Relaxed structures from a DFT study of interstitial H near the interface of HfO2 on In-terminated InAs(001)

They can include metastable forms and reference structures, such as a clean host or a free molecule. Learned potentials proposed many of the starting structures, and made any amorphous part.

A periodic cell (As80H5Hf84In96O190, charge -1), relaxed in HSE06:
455
Lattice="12.2171 12.2171 0 -12.2171 12.2171 0 -0.5656 0.4822 28.2393" pbc="T T T"
O -11.309 12.946 0.006
O 0.889 12.942 0.057
In -0.14 2.717 0.22
In -6.327 15.504 0.23
In 5.92 15.497 0.232
In -0.185 14.959 0.26
In -3.611 6.89 0.402
In 9.325 11.882 0.45
In -3.595 19.105 0.41
In -2.912 11.884 0.451
In -9.351 12.338 0.714
In 2.877 12.335 0.731
In 2.731 6.526 0.777
In 2.76 18.718 0.846
As -1.569 7.954 1.625
As -1.556 20.189 1.616
As 1.208 4.616 1.732
As -4.834 4.908 1.736
As -4.843 17.123 1.727
As -4.858 10.781 1.784
As 7.376 10.789 1.79
As 10.399 13.826 1.847
As 1.203 16.82 1.765
As -7.678 8.026 1.894
As 4.514 8.018 1.876
As -1.841 13.811 1.872
As -7.652 13.895 1.93
As 4.575 13.898 1.938
As 1.327 10.701 2.04
As 1.326 22.929 2.039
In -0.317 6.218 3.213
In -0.331 18.449 3.211
In 2.895 3.232 3.267
In -3.201 9.28 3.26
In 9.024 9.272 3.257
In 2.897 15.435 3.282
In -3.362 15.501 3.272
In 8.875 15.498 3.266
In -6.314 6.335 3.391
In 5.892 6.336 3.377
In -6.243 12.323 3.431
In -0.209 12.337 3.382
In 5.984 12.323 3.435
In 12.008 12.348 3.379
In 2.899 9.272 3.519
In 2.897 21.497 3.515
As 1.358 1.704 4.827
As -1.77 4.723 4.834
As 1.273 7.672 4.841
As 1.355 13.91 4.833
As -1.777 16.94 4.83
As 1.274 19.892 4.837
As 4.348 4.777 4.854
As -4.723 7.819 4.875
As 7.485 7.817 4.865
As -1.772 10.83 4.88
As 10.448 10.834 4.875
As -4.765 13.931 4.894
As 7.463 13.935 4.892
As 4.35 16.994 4.858
As -7.789 10.849 4.979
As 4.431 10.846 4.975
In -0.182 3.214 6.346
In -0.202 9.279 6.344
In -0.187 15.433 6.34
In -0.2 21.501 6.34
In 2.812 6.241 6.421
In -3.257 6.256 6.392
In -6.247 9.313 6.445
In 5.971 9.309 6.443
In -9.369 12.404 6.397
In -3.25 12.377 6.414
In 2.849 12.396 6.398
In 8.971 12.377 6.413
In -6.34 15.453 6.372
In 5.883 15.454 6.371
In -3.264 18.474 6.384
In 2.81 18.462 6.419
As -1.682 1.678 7.896
As -1.72 7.774 7.912
As 4.382 7.777 7.905
As 1.351 10.796 7.876
As -7.87 13.946 7.926
As -1.684 13.896 7.892
As 4.348 13.945 7.921
As -4.821 16.984 7.907
As 7.398 16.984 7.91
As -1.723 19.992 7.902
As 4.381 19.996 7.906
As 1.353 23.015 7.875
As 1.278 4.748 7.96
As -4.736 10.839 7.985
As 7.483 10.837 7.981
As 1.274 16.965 7.953
In -3.225 15.462 9.347
In -3.226 3.244 9.35
In 2.881 9.3 9.446
In -0.186 12.307 9.389
In -6.346 12.381 9.405
In 5.871 12.378 9.399
In 2.881 21.52 9.45
In -0.185 24.52 9.39
In 2.826 3.244 9.473
In -0.214 6.312 9.504
In 5.879 6.281 9.469
In -3.212 9.26 9.497
In 2.821 15.459 9.466
In -0.218 18.531 9.496
In 5.876 18.498 9.469
In -3.211 21.475 9.494
As -4.76 13.935 10.815
As 7.452 13.93 10.813
As -10.939 13.877 10.915
As 1.273 13.882 10.916
As -1.808 4.796 10.967
As 4.303 4.83 11.015
As -4.805 7.773 11.033
As 1.333 7.843 11.042
As -1.571 10.71 10.982
As -7.794 10.81 10.968
As 4.423 10.807 10.963
As -1.809 17.017 10.964
As 4.295 17.044 11.01
As -4.802 19.988 11.034
As 1.331 20.056 11.039
As -1.571 22.921 10.982
In -3.266 12.27 12.196
In 8.949 12.265 12.191
In -6.223 15.525 12.319
In 5.98 15.517 12.313
In -0.287 3.198 12.383
In -9.39 12.346 12.386
In 2.825 12.343 12.377
In -0.288 15.426 12.387
In -3.297 6.278 12.609
In 2.797 6.353 12.641
In -6.259 9.344 12.599
In 5.957 9.342 12.595
In -3.291 18.496 12.614
In 2.787 18.56 12.642
In -0.022 9.359 12.759
In -0.02 21.569 12.762
As -7.717 13.891 13.662
As -1.985 13.916 13.737
As 4.492 13.881 13.663
As 10.234 13.905 13.732
As -4.494 10.799 13.933
As 7.72 10.795 13.931
As 1.242 4.618 14.003
As 1.234 16.832 14.022
As -4.872 16.909 14.132
As 7.337 16.904 14.117
As -1.644 7.673 14.165
As -7.922 7.956 14.175
As 4.301 7.961 14.184
As -10.714 11.05 14.239
As 1.504 11.054 14.238
As -1.638 19.884 14.174
In -6.21 12.366 15.119
In 6.002 12.356 15.116
In -9.117 15.416 15.199
In 3.078 15.382 15.21
In -0.404 0.424 15.324
In -0.391 12.664 15.321
In -0.694 5.563 15.505
In 8.532 14.949 15.484
In -3.673 14.957 15.506
In -0.699 17.784 15.539
In -6.612 18.32 15.5
In 5.59 18.304 15.479
In -2.788 9.456 15.718
In -2.799 21.668 15.714
In -8.982 9.727 15.948
In 3.236 9.735 15.954
O -1.143 10.821 16.043
O 3.924 17.108 16.042
O -1.151 23.016 16.046
O -2.145 4.165 16.1
O 3.929 4.919 16.058
O -2.123 16.363 16.126
O -7.071 10.835 16.214
O 5.145 10.83 16.224
O -5.533 13.922 16.437
O 6.679 13.913 16.427
O -9.525 13.977 16.562
O 2.68 13.951 16.586
O -0.171 2.019 16.767
O -0.164 14.208 16.81
H -4.02 9.348 16.911
H 8.199 9.309 16.916
O -2.813 13.959 17.205
O 9.407 13.953 17.176
O 1.575 9.287 17.315
O 1.568 21.487 17.304
O 5.641 6.335 17.648
O -3.798 6.578 17.649
O -1.332 8.386 17.566
O 5.616 18.545 17.621
O -1.31 20.579 17.593
O -0.441 5.412 17.668
Hf -0.267 10.139 17.744
O -0.438 17.611 17.704
O -3.751 18.771 17.696
Hf -1.528 3.266 17.812
O -8.078 9.071 17.796
O 4.133 9.073 17.81
Hf -1.512 15.473 17.848
Hf -0.267 22.332 17.755
Hf 1.45 13.948 18.035
Hf -10.777 13.964 17.986
Hf 3.882 5.301 18.073
Hf 3.863 17.501 18.051
Hf -6.539 10.379 18.171
Hf 5.688 10.382 18.182
O -11.432 11.98 18.225
O 0.785 11.964 18.307
Hf -6.372 14.049 18.273
Hf 5.848 14.035 18.269
O -7.526 15.587 18.302
O 4.698 15.573 18.303
O 2.276 3.941 18.54
Hf -1.995 6.749 18.496
O -4.683 11.419 18.528
O 7.538 11.423 18.511
O -7.301 12.305 18.485
O 4.908 12.296 18.498
O -2.102 10.918 18.613
O 10.113 10.907 18.608
O 2.282 16.127 18.551
O 2.299 18.746 18.624
Hf -1.946 18.971 18.571
O 2.305 6.558 18.677
Hf -3.14 12.734 18.808
Hf 9.088 12.736 18.794
Hf -5.159 6.833 18.983
O -5.297 8.908 18.974
O 6.924 8.909 18.991
Hf -5.114 19.048 19.009
O -2.486 4.636 19.126
Hf 2.585 8.697 19.085
Hf 2.569 20.92 19.077
O 0.094 3.144 19.169
O 0.101 15.341 19.216
O -2.473 16.819 19.168
O -4.668 14.263 19.277
O 7.552 14.27 19.261
Hf 0.769 5.201 19.421
Hf 0.778 17.435 19.45
O -2.213 2.186 19.617
O -9.649 13.52 19.641
O 0.461 9.636 19.676
Hf -3.584 9.984 19.725
Hf 8.644 9.984 19.738
O -9.319 10.626 19.736
O 2.598 13.519 19.679
O -2.191 14.353 19.658
O 0.484 21.894 19.69
O 2.901 10.603 19.767
O -3.206 7.803 19.863
O -3.199 20.035 19.892
O 4.349 5.123 20.049
O -0.468 6.889 19.959
O 4.353 17.346 20.032
O -0.452 19.077 20.034
O -4.99 5.113 20.074
O -4.973 17.322 20.103
O -7.841 7.912 20.167
O 4.341 7.931 20.189
O -6.877 10.465 20.234
O 5.346 10.471 20.243
Hf -8.766 15.448 20.231
Hf 3.479 15.449 20.224
Hf -11.002 11.606 20.321
Hf -3.756 15.736 20.335
Hf 8.454 15.757 20.309
Hf 1.219 11.522 20.399
Hf -7.978 12.134 20.446
O -7.191 14.123 20.418
O 5.051 14.118 20.423
Hf 4.237 12.139 20.464
O 11.699 12.629 20.477
O -0.486 12.539 20.6
O -3.215 11.864 20.742
O 8.996 11.883 20.714
O 1.877 20.058 20.941
O 2.129 4.935 20.971
O 2.142 17.123 20.984
Hf -0.692 2.419 21.071
O 1.832 7.87 21.092
Hf -0.691 14.617 21.119
O -2.003 9.549 21.237
Hf -0.064 8.438 21.265
O -1.984 21.78 21.26
O -0.294 4.569 21.383
Hf 3.462 6.526 21.411
O -0.285 16.753 21.436
Hf 3.463 18.743 21.389
Hf 0.034 20.754 21.405
O -5.344 7.33 21.49
Hf -6.614 8.92 21.502
Hf 5.619 8.922 21.508
O -5.325 19.556 21.489
O -4.555 9.785 21.696
O 7.68 9.801 21.709
O 1.226 2.543 21.798
O -9.565 12.21 21.787
O 2.642 12.184 21.827
O -6.42 12.363 21.899
O 5.79 12.36 21.916
O 1.212 14.738 21.852
O -2.506 3.274 21.969
O -3.343 5.878 22.038
Hf -3.35 7.973 22.011
O -5.265 15.533 22.032
O -2.507 15.485 21.995
O 6.957 15.531 22.016
Hf -3.304 20.213 22.045
Hf -1.656 11.522 22.092
Hf 10.571 11.57 22.051
O -3.325 18.113 22.062
O 0.321 22.915 22.062
O 0.39 10.455 22.173
Hf -5.321 5.33 22.342
O 3.722 15.129 22.272
O -8.5 15.159 22.267
Hf -5.302 17.557 22.344
O -7.207 17.872 22.512
O 4.99 17.852 22.531
Hf -6.728 14.196 22.59
Hf 5.506 14.196 22.596
O -1.044 1.214 22.674
O -1.365 7.468 22.653
O -1.074 13.398 22.71
O -1.35 19.715 22.734
Hf -1.661 5.117 22.804
O -8.025 8.076 22.762
O 4.209 8.086 22.773
Hf -1.655 17.337 22.831
Hf 1.413 4.473 22.863
Hf 1.404 16.686 22.882
H 1.066 21.01 23.039
O -6.652 10.11 23.241
O 5.587 10.111 23.244
Hf -5.092 11.419 23.17
Hf 7.148 11.423 23.169
Hf -9.923 13.665 23.208
Hf 2.319 13.677 23.232
O 2.731 5.889 23.295
O 2.702 18.128 23.281
O -3.2 12.245 23.433
O 9.026 12.28 23.398
O 0.086 5.639 23.822
O 0.08 17.843 23.869
O -3.628 8.069 23.974
Hf -2.395 14.164 24.005
Hf 9.832 14.176 23.971
O -3.641 20.278 24.002
O -1.373 22.858 24.02
O -1.142 3.534 24.116
O -1.381 10.627 24.059
O -8.151 13.282 24.069
O -5.534 13.293 24.08
O 4.08 13.28 24.104
O 6.695 13.303 24.086
O -1.14 15.724 24.133
Hf 0.718 22.694 24.234
O 1.857 3.159 24.301
O -5.308 5.334 24.34
O -11.203 12.587 24.304
O 1.879 15.387 24.326
Hf 4.511 6.151 24.426
Hf 0.717 10.596 24.382
O 1.007 12.644 24.356
O -5.36 17.56 24.359
Hf 4.443 18.385 24.423
Hf -8.005 9.25 24.547
Hf 4.255 9.255 24.557
O -2.385 5.756 24.679
O 0.374 8.595 24.711
O -9.483 10.601 24.701
O 2.74 10.587 24.718
O -2.405 17.927 24.707
Hf -1.638 7.837 24.808
O -3.851 15.237 24.905
O 8.391 15.235 24.906
Hf -1.673 20.013 24.904
O -4.49 10.532 24.971
O 7.752 10.559 24.963
O -6.505 7.803 25.055
O 5.741 7.817 25.066
O 0.204 20.891 25.096
O 3.176 7.652 25.261
O 3.109 19.88 25.277
O -8.101 16.755 25.397
O 4.11 16.769 25.404
O -1.587 13.156 25.537
O 10.636 13.168 25.501
Hf 9.625 11.206 25.647
Hf -0.63 4.812 25.707
Hf -4.777 8.57 25.707
Hf 7.456 8.606 25.729
Hf -2.632 11.195 25.656
Hf -0.639 16.996 25.735
Hf -3.955 4.873 25.881
Hf -3.976 17.082 25.898
O -2.543 9.131 26.04
Hf -8.339 12.226 25.967
Hf 3.913 12.245 26
Hf -5.234 14.029 25.957
Hf 7.011 14.036 25.959
Hf 1.337 7.376 26.112
O -7.208 10.404 26.055
O 5.037 10.424 26.066
O -2.586 21.36 26.073
O 1.372 5.348 26.178
O -0.689 6.825 26.244
Hf -11.863 13.168 26.234
O 1.363 17.542 26.22
Hf 1.294 19.585 26.218
Hf 2.525 3.661 26.271
O 0.238 11.106 26.337
Hf 0.338 13.208 26.305
Hf 2.534 15.886 26.297
O -0.73 18.958 26.34
O 0.247 23.337 26.311
O 2.424 13.648 26.501
O -9.791 13.655 26.453
O 0.275 3.124 26.553
O -4.141 6.758 26.618
O 0.266 15.323 26.593
O -4.122 18.98 26.621
O -4.005 12.704 26.658
O 8.235 12.708 26.658
O -6.947 13.424 26.659
O 5.293 13.452 26.686
O -2.175 4.342 26.957
O -5.336 15.841 26.982
O 6.908 15.851 26.978
O -2.199 16.509 26.981
H 2.879 6.711 27.431
H 2.882 18.912 27.482
O -5.317 8.891 27.655
O 6.899 8.887 27.678
O -2.13 11.169 27.673
O 10.113 11.184 27.665
O 0.991 8.445 27.766
O -8.725 11.49 27.85
O 3.514 11.492 27.871
O 0.993 20.627 27.892
O -8.833 16.255 27.964
O 3.415 16.258 27.977
In -0.338 22.291 28.144
In -0.396 10.03 28.194
In -7.052 10.11 28.206
In 5.177 10.109 28.23
